Rb₂PbO₃ [Cmc2₁, orthorhombic]; DD-r2SCANH with spin-orbit coupling; lowest direct band-to-band transition energy minus band gap in DD-r2SCANH: 0.01 eV
LaNiB₃O₇ [Cmme, orthorhombic]; r2SCAN+U; ΔHf: -2.8 eV per atom